Formula & Symmetry & Case & Theory & Remark & Surface formation energy [J m⁻²] \\
\hline
Sc15GdBa16O40 & P1 & (101)-oriented surface & r2SCAN & - & 0.9 \\
Cu2BeSnSe4 & I-4 & (102) surface & r2SCAN & may be polar & 0.5 \\
zinc perrhenate & P-3m1 & (0001)-oriented surface & r2SCAN & - & 0.1 \\
calcium metaborate & P63 & (20-21)-oriented surface & r2SCAN & - & 1.1 \\